Calculated properties

hexagonal Hf4C2SbP (P-6m2, hexagonal) was studied in hybrid DFT (HSE06), where its calculated energy band gap equals 0.00 eV.
Within r²SCAN+D3(BJ), RbAgSi2 (P4/mmm) is found to have a calculated energy band gap of 0.62 eV.
orthorhombic TaWV2S8 (Pmm2, orthorhombic) (biaxial ε∥ = +1.6%, (010) plane) was studied in HSE06+D3(BJ), where its net magnetization equals 0.23 Bohr magnetons per atom.
hexagonal ScZn2Al3 (P6/mmm, hexagonal) was studied in r²SCAN-L, where its volume per atom equals 17.0 A^3/atom.